Crystal	Space group	Case	Functional	Result
GeSiC	P3m1	-	MACE-MPA-0 (machine-learned potential)	formation energy 0.31 eV/atom
thortveitite-type indium pyrosilicate	-	biaxially strained by +1% in the (001) plane	HSE06@PBE	calculated band gap E_g 4.61 eV
Ru2PbBaO6	P4/mmm	-	MACE-MPA-0 (machine-learned potential)	bulk elastic modulus 164 GPa
GeBi4Te7	P-3m1	-1% strain applied along the [0001] axis	rev-vdW-DF2	average transverse strain 0.263 %